Simulation summary

Within transition-state theory on r²SCAN+rVV10, the reaction HfCl4 → HfCl3* + Cl* at a full inhibitor layer of butylsilane (bound by SiH3(nBu) → SiC4H11* + ½ H2; 6.1 per nm²) on clean Cu(111) surface (1.48 nm² cell, gas at 10 Pa) (remark: not checked against measurements; a surface atom is drawn up, over an unknown barrier; from a constrained structure, not a true saddle; with estimated vibrations) is found to have a Arrhenius activation energy of the reaction from the adsorbed state (250 °C) of 4.98 eV, a log10 of the prefactor of the reaction from the adsorbed state in s⁻¹ (250 °C) of 12.7, a log10 of the rate constant of the reaction from the adsorbed state in s⁻¹ (250 °C) of -35.2 and a log10 of the reaction probability per collision (250 °C) of -49.8. Within transition-state theory on r²SCAN+rVV10, the reaction [C6H4N3]* + Mo(CO)6 → [C6H4N3]Mo(CO)5* + CO at a full inhibitor layer of benzotriazole (bound by benzotriazole → C6H4N3* + ½ H2; 5.0 per nm²) on bare TiN(100) surface (1.78 nm² cell, gas at 10 Pa) (remark: not checked against measurements; from a constrained structure, not a true saddle; with estimated vibrations) is found to have a Arrhenius activation energy of the reaction from the adsorbed state (250 °C) of 6.35 eV, a log10 of the prefactor of the reaction from the adsorbed state in s⁻¹ (250 °C) of 10.6, a log10 of the rate constant of the reaction from the adsorbed state in s⁻¹ (250 °C) of -50.6 and a log10 of the reaction probability per collision (250 °C) of -64.3. The reaction C10H23Si* + H2O → C10H24OSi + H* at a full inhibitor layer of (dimethylamino)dimethyl(octyl)silane (bound by SiMe2(nOct)(NMe2) + H* → SiC10H23* + C2H7N; 2.8 per nm²) on amorphous SiO₂ surface with an OH density of 4.1 nm⁻² (1.45 nm² cell, gas at 10 Pa) was studied in transition-state theory on HSE06-D3(BJ)//r²SCAN+rVV10 (remark: r2SCAN+rVV10 missed its lab check on layers' densities and losses; one patch of a glass that a learned potential made; the reference surface relaxed to a lower form; the slab has a lower form), where its Arrhenius activation energy of the reaction from the adsorbed state (250 °C) equals 1.09 eV, its log10 of the rate constant of the reaction from the adsorbed state in s⁻¹ (250 °C) equals -0.6, its log10 of the reverse rate constant in s⁻¹ (250 °C) equals 1.7, its Arrhenius activation energy of desorption of the gaseous product (250 °C) equals 1.26 eV, its log10 of the rate constant of desorption of the gaseous product in s⁻¹ (250 °C) equals 7.3 and its log10 of the reaction probability per collision (250 °C) equals -13.6. Within transition-state theory on r²SCAN+rVV10, the reaction O-H* + Hf(NMe2)4 → O-Hf(NMe2)3* + HNMe2 (Hf(NMe2)4 = tetrakis(dimethylamido)hafnium) at a full inhibitor layer of 1-hexyne (bound by BuCCH + OH* → C6H9* + H2O; 5.0 per nm²), less one molecule per cell, on amorphous HfO₂ surface with an OH density of 6.7 nm⁻² (1.19 nm² cell, gas at 10 Pa) (remark: not checked against measurements; a surface atom is drawn up, over an unknown barrier; an unconfirmed saddle; one patch of a glass that a learned potential made; with estimated vibrations) is found to have a Arrhenius activation energy of the reaction from the adsorbed state (250 °C) of 1.59 eV, a log10 of the prefactor of the reaction from the adsorbed state in s⁻¹ (250 °C) of 9.9, a log10 of the rate constant of the reaction from the adsorbed state in s⁻¹ (250 °C) of -5.4, a log10 of the reverse rate constant in s⁻¹ (250 °C) of 7.6 and a log10 of the reaction probability per collision (250 °C) of -17.7.